Calculated properties

When the reaction SiH4(g) → SiH3* + H* (dissociative adsorption; SiH3 goes to the As atom and H to the Ga atom) at a threefold atom at the trench's edge and the dimer atom that it bears (bare Ga and bare As) on clean GaAs(001)-β2(2×4) (2.55 nm² cell) is calculated with r²SCAN+rVV10, the length of the new Si-As bond in the product is 2.34 Å and the length of the new H-Ga bond in the product is 1.55 Å.